Computed values

1. Ba2PrSbO6 (space group R-3): r2SCAN meta-GGA average vibrational frequency of the barium atoms 92 1/cm, average vibrational frequency of the praseodymium atoms 158 1/cm, average vibrational frequency of the antimony atoms 245 1/cm, average vibrational frequency of the oxygen atoms 373 1/cm
2. monoclinic Ca$_2$NiWO$_6$ (space group P2$_1$/c), absolute temperature 600 K: r2SCAN+U intragranular κ$_{lat}$ along the a axis (grain size 100 nm) 2.4 W m⁻¹ K⁻¹, phonon thermal conductivity in the b direction inside one 100 nm grain 2.2 W m⁻¹ K⁻¹, lattice contribution to the thermal conductivity along c within one grain of size 100 nm 2.4 W m⁻¹ K⁻¹
3. Ga2S3 (space group Cm): r2SCAN meta-GGA m$_h$* (Fröhlich model) 2.3 mₑ, electron effective mass in the Fröhlich model 0.37 mₑ
4. triclinic C5H8LiNO4 (space group #1): r2SCAN and r2SCAN+rVV10 (remark: signs depend on the cell's orientation) ionic Pockels tensor component r$_{22}$^ion 1.39 pm/V, ionic Pockels tensor component r$_{32}$^ion -1.17 pm/V, ionic Pockels tensor component r$_{31}$^ion -1.08 pm/V, ionic Pockels tensor component r$_{63}$^ion 0.74 pm/V, ionic Pockels tensor component r$_{11}$^ion 0.74 pm/V, ionic Pockels tensor component r$_{21}$^ion 0.39 pm/V
5. orthorhombic Sr$_8$Cu$_3$In$_4$N$_5$ (space group Immm): r2SCAN with spin–orbit coupling (remark: The undoped crystal's own electrons and holes change the coefficient by 10 μV/K or more up to 10²⁰ per cm³ at 300 K, up to 10²⁰ at 600 K and up to 10²¹ at 900 K, and the second set's often at heavier doping and lower temperature too. Those values, of which some even have their sign reversed, hang on the overlap, and on giving electrons and holes the same relaxation time. r2SCAN can close a real gap) electrical conductivity per relaxation time σ/τ of the undoped material at 300 K 83 ×10¹⁸ per Ω m s, electrical conductivity per relaxation time σ/τ of the undoped material at 600 K 89 ×10¹⁸ per Ω m s, electrical conductivity per relaxation time σ/τ of the undoped material at 900 K 93 ×10¹⁸ per Ω m s
6. Na2Tm2B2TeO10 (space group P21/c): r2SCAN meta-GGA highest longitudinal-optic (LO) polar mode frequency 1469 1/cm
7. trigonal Pt$_2$Ga$_3$ (space group P$\bar{3}$m1): r2SCAN meta-GGA lattice vibrational free energy at 50 K 23 meV atom⁻¹, lattice vibrational free energy at 100 K 18 meV atom⁻¹, lattice vibrational free energy at 200 K -7 meV atom⁻¹, lattice vibrational free energy at 298 K -42 meV atom⁻¹, lattice vibrational free energy at 600 K -196 meV atom⁻¹, lattice vibrational free energy at 1000 K -460 meV atom⁻¹
8. CuPt-type InGaP$_2$: r2SCAN meta-GGA conduction-band Fröhlich electron–phonon coupling constant 0.130, polaronic binding energy of a conduction electron 5.8 meV, polaron-renormalized electron effective mass 0.11 mₑ, Fröhlich coupling constant α for holes 0.248, hole polaron stabilization energy 11 meV, m* (hole polaron) 0.40 mₑ
9. monoclinic CsHSeO$_4$ (space group P2$_1$/c), holes: HSE06 with spin–orbit coupling (remark: The holes are so heavy that they may hop rather than move in bands, which the calculation assumes) Seebeck coefficient (1e+18 cm⁻³ doping, 900 K) 851 μV K⁻¹, Seebeck coefficient (1e+19 cm⁻³ doping, 900 K) 652 μV K⁻¹, Seebeck coefficient (1e+20 cm⁻³ doping, 900 K) 454 μV K⁻¹, Seebeck coefficient (1e+21 cm⁻³ doping, 900 K) 254 μV K⁻¹
10. SrMo2O2(P2O7)2 (space group P21/c): r2SCAN+U average self-force constant of Sr 81 N/m, average self-force constant of Mo 647 N/m, average self-force constant of P 1004 N/m, average self-force constant of O 361 N/m
11. monoclinic K$_3$Nd(PO$_4$)$_2$ (space group P2$_1$/m): HSE06 hybrid DFT ion-clamped dielectric constant 2.64, refractive index (RI) 1.62, optical anisotropy Δn 0.040, below-bandgap Fresnel reflectance 0.057, α$_{el}$ 16.9 Å³ per formula unit
12. trigonal PrCrTeO6 (space group P-31c, no. 163): r2SCAN+U Te–O nearest-neighbor distance 1.93 Å, Cr–O nearest-neighbor distance 1.99 Å, Pr–O nearest-neighbor distance 2.43 Å
13. monoclinic Ba$_2$Sn$_3$O$_8$ (space group C2/m): r2SCAN meta-GGA wavenumber of the most intense infrared band 349 1/cm, integrated intensity of the strongest infrared absorption band 1760 km/mol, total intensity of the IR-active modes 8005 km/mol, highest longitudinal-optic (LO) polar mode frequency 634 1/cm
14. tetragonal Cu$_2$HgO$_4$ (space group I4$_1$/a): r2SCAN with spin–orbit coupling (remark: The undoped crystal's own electrons and holes change the coefficient by 10 μV/K or more up to 10²⁰ per cm³ at 600 K and up to 10²¹ at 900 K, and the second set's often at heavier doping and lower temperature too. Those values, of which some even have their sign reversed, hang on the gap, and on giving electrons and holes the same relaxation time. r2SCAN usually makes a gap too narrow. HSE06 gives these bands a gap of 1.58 eV) intrinsic σ/τ along the a axis at 300 K 0.00076 ×10¹⁸ per Ω m s, intrinsic σ/τ along the a axis at 600 K 0.16 ×10¹⁸ per Ω m s, intrinsic σ/τ along the a axis at 900 K 1.2 ×10¹⁸ per Ω m s, c-axis electrical conductivity per relaxation time σ/τ of the undoped material at 300 K 0.00051 ×10¹⁸ per Ω m s, c-axis electrical conductivity per relaxation time σ/τ of the undoped material at 600 K 0.098 ×10¹⁸ per Ω m s, c-axis electrical conductivity per relaxation time σ/τ of the undoped material at 900 K 0.71 ×10¹⁸ per Ω m s
15. orthorhombic Pt$_2$AlCrO$_8$ (space group Immm), absolute temperature 600 K: r2SCAN meta-GGA median velocity of phonons carrying heat along the best-conducting direction 3.3 km/s, median lifetime of phonons carrying heat along the best-conducting direction 8.6 ps
16. rhombohedral Si$_5$O(PO$_4$)$_6$ (space group R$\bar{3}$): r2SCAN meta-GGA Si RMS displacement per axis at 298 K 0.061 Å, P RMS displacement per axis at 298 K 0.058 Å, O RMS displacement per axis at 298 K 0.082 Å